| Compound | Symmetry | Case | Theory | Result |
|---|---|---|---|---|
| AlAuMg | F-43m, no. 216 | - | DFT-r2SCAN | V/N 19.8 A^3/atom |
| Zr2Nb3Sc | P-62m, no. 189 | - | DFT-PBEsol | out-of-plane (c-axis) ρλ product 11.13 10⁻¹⁶ Ω m² |
| NbTe | P-6m2, no. 187 | - | DFT-r2SCAN | mean density of states in a window of roughly ±0.4 eV centred on EF 0.653 states/eV per atom |
| AlNaAsH | P63mc, no. 186 | +1% [11-20] uniaxial strain | WC | V/N 18.6 A^3/atom |
| WCu4Al3 | I4/mmm | - | DFT-PBEsol | bulk modulus B 158 GPa |
| BiCaS3 | C2/m, no. 12 | - | DFT-r2SCAN | ΔHf -1.04 eV/atom |
| Zr2N | I41/amd, no. 141 | (001) plane strained biaxially by +4.5%, remaining dimensions unchanged | DFT-HSE06 | mean density of states in a window of roughly ±0.2 eV centred on EF 0.362 states/eV per atom; strain energy per atom 81.18 meV atom⁻¹; average in-plane stress (σxx + σyy)/2 (tensile > 0) 15.77 GPa |
| LuS2 | C2/m, no. 12 | - | DFT-PBEsol | V/N 20.9 A^3/atom |
| Ti2Ta3 | I4/mmm, no. 139 | - | mBEEF | mean density of states in a window of roughly ±0.2 eV centred on EF 1.804 states/eV per atom |
| Au2Ti | I4/mmm, no. 139 | +1.6% [100] uniaxial strain | DFT-r2SCAN | lowest Γ-point phonon frequency excluding acoustic modes (imaginary reported as negative) 113.9 cm^-1 |
| Ga2STe2 | Cc | - | DFT-HSE06 | calculated electronic band gap 2.34 eV |
| CuRh2ScB | P4/mmm, no. 123 | - | PET-OMat-S (machine-learned potential) | C44 14.35 GPa; Voigt-Reuss-Hill Poisson ratio ν_VRH 0.364 |
| AlZnCa | F-43m, no. 216 | - | DFT-PBEsol | lowest Γ-point phonon frequency excluding acoustic modes (imaginary reported as negative) 169.7 cm^-1 |
| In2Ag2S3Se | C2, no. 5 | - | r2SCAN+SOC | electron effective mass m* 0.11 m0 |
| Cd4K2Cs2AsP3 | Cm, no. 8 | - | DFT-PBEsol | lowest Γ-point phonon frequency excluding acoustic modes (imaginary reported as negative) 39.70 cm^-1 |
| O | Cmcm, no. 63 | - | HSE06+D3 | V/N 12.4 A^3/atom |